First-principles data

Calculations on an Al substitutional on Zn complexed with F at an interstitial site (Al(Zn)–F(i)) in InGaZnO4 (IGZO) [P2/m] (Ga and Zn ordered in rows, charge 0, atom: O with 1 Al at 1.79 Å, 1 Ga at 1.79 Å, 1 Zn at 2.10 Å and 1 F at 2.30 Å, 1.8 Å from the defect) with PBEsol ΔSCF on r2SCAN geometries (remark: such values missed their lab check) yield a core-level O 1s binding-energy shift (relative to the same site in the perfect crystal) of -1.06 eV and a core-level O 1s binding-energy shift (relative to the mean over O's sites in the perfect crystal) of -0.80 eV.